[Boltzmann transport at a constant relaxation time (r²SCAN's bands fitted to HSE06's, with spin-orbit coupling)] LaScPd2Bi2 (R3m), temperature: 300, bands: hse06: Seebeck coefficient without doping at 300 K = 83 μV/K